Simulation summary

reaction Co(tmeda)* → Co* + tmeda* on Al/Co-terminated CoAl(110), tmeda: tetramethylethylenediamine; RPBE//rev-vdW-DF2 (remark: may include the slab's own magnetism; the program warned about an electronic state; no saddle was found on the path); activation energy along the proposed path, from the adsorbed reactant: 1.54 eV
splitting of surface-bound HCl into adsorbed chlorine and hydrogen atoms on Mo(110); rev-vdW-DF2 (remark: this method missed its lab check; probably too high; no saddle, as the path falls straight to the products); activation energy along the proposed path, from the adsorbed reactant: 0.17 eV; E_max of the proposed path vs. gas-phase reactant: -0.20 eV
surface reaction RhCl(PF3)2_ads → Rh(PF3)2_ads + Cl_ads on Rh(111) with 10.2 × 10¹⁴ cm⁻² of preadsorbed Si, A = 1.57 nm²; rev-vdW-DF2 (remark: this method missed its lab check on clean surfaces' barriers; an adsorbed state may be short-lived; it may split as it lands; no saddle, as the path falls straight to the products); activation energy along the proposed path, from the adsorbed reactant: 0.22 eV
the reaction Ru(chd)(CO)3* → Ru(chd)(CO)2* + CO* on Ru(0001) precovered with 10.1 H per nm², 1.59 nm² cell, chd: 1,3-cyclohexadiene; RPBE//rev-vdW-DF2 (remark: the search may have missed a lower arrangement of the layer; no saddle was found on the path; the top lies below the separated reactants or products); activation energy along the proposed path, from the adsorbed reactant: -0.04 eV; E_max of the proposed path vs. gas-phase reactant: -0.52 eV; gas-referenced peak energy of the proposed pathway relative to that on the bare surface: 0.53 eV
the reaction SiH2Cl* → SiHCl* + H* on Si-terminated tetragonal MoSi2(112); rev-vdW-DF2 (remark: this method missed its lab check; no saddle, as the path falls straight to the products); activation energy along the proposed path, from the adsorbed reactant: 0.40 eV
Al(CH3)2Cl2* → Al(CH3)Cl2* + CH3* on Al-terminated γ-TiAl(110); rev-vdW-DF2 (remark: this method missed its lab check; no saddle was found on the path); activation energy along the proposed path, from the adsorbed reactant: 0.48 eV
loss of one H atom from adsorbed AlH(CH3)2F to the surface, forming Al(CH3)2F* and H*, on Al-terminated Al3Ta(110); r2SCAN+rVV10//rev-vdW-DF2 (remark: the same calculation in rev-vdW-DF2 missed its lab check; an earlier saddle may be higher; no saddle was found on the path; the top lies below the separated reactants or products); activation energy along the proposed path, from the adsorbed reactant: 0.03 eV